- cubic CoLaSrH6 (F-43m, cubic), (110) slab, film thickness 5.1 Å: DFT (PBEsol) distance between the top and bottom atomic planes of the slab 4.426 Å, minimum distance between any two atoms 1.592 Å
- Cs2NaMnH6 (P-3m1), (11-20) surface, 12.4 Å film: HSE06 hybrid DFT distance between the top and bottom atomic planes of the slab 11.36 Å, minimum distance between any two atoms 1.654 Å
- rhombohedral InKSbH (R3m, rhombohedral), (11-20) slab, film thickness 11.3 Å: HSE06 hybrid DFT distance between the top and bottom atomic planes of the slab 9.729 Å, minimum distance between any two atoms 1.813 Å
- tetragonal BaHAt (P4/nmm, tetragonal), (100) slab, film thickness 11.8 Å: HSE06 hybrid DFT distance between the top and bottom atomic planes of the slab 9.981 Å, minimum distance between any two atoms 2.561 Å
- tetragonal Sn2In4Au3 (I-4m2, tetragonal), (100) slab, film thickness 7.0 Å: r2SCAN meta-GGA (remark: doubtful: the cell's symmetry or starting geometry may have kept it from a lower structure) distance between the top and bottom atomic planes of the slab 5.029 Å
- orthorhombic MgH2OCl2 (Pnma, orthorhombic), (001) slab, film thickness 5.6 Å: HSE06 hybrid DFT distance between the top and bottom atomic planes of the slab 6.072 Å, minimum distance between any two atoms 0.960 Å
- tetragonal SrH4N2 (I41/amd, tetragonal), (001) slab, film thickness 8.2 Å: HSE06 hybrid DFT distance between the top and bottom atomic planes of the slab 6.541 Å, minimum distance between any two atoms 1.021 Å
- Ca2PdH4 (I4/mmm), (100) surface, 3.5 Å film: r2SCAN meta-GGA distance between the top and bottom atomic planes of the slab 4.100 Å, minimum distance between any two atoms 1.666 Å
- CsPb2F5 (I4/mmm), (100) surface, 11.8 Å film: HSE06 hybrid DFT (remark: doubtful: the cell's symmetry or starting geometry may have kept it from a lower structure) distance between the top and bottom atomic planes of the slab 10.43 Å, minimum distance between any two atoms 2.199 Å
- tetragonal Ca3Sr2Ba (P4/mmm, tetragonal), (110) slab, film thickness 13.0 Å: r2SCAN meta-GGA (remark: doubtful: the cells may differ in a second way, such as a distortion that only some of them made, so their differences needn't come from the stated change) distance between the top and bottom atomic planes of the slab 11.20 Å
- tetragonal K5HBr4 (I4/mmm, tetragonal), (110) slab, film thickness 13.0 Å: r2SCAN meta-GGA distance between the top and bottom atomic planes of the slab 9.957 Å, minimum distance between any two atoms 2.763 Å
- La3Pd2Ag (R-3c), (11-20) surface, 7.7 Å film: r2SCAN meta-GGA (remark: doubtful: the cells may differ in a second way, such as a distortion that only some of them made, so their differences needn't come from the stated change) distance between the top and bottom atomic planes of the slab 5.709 Å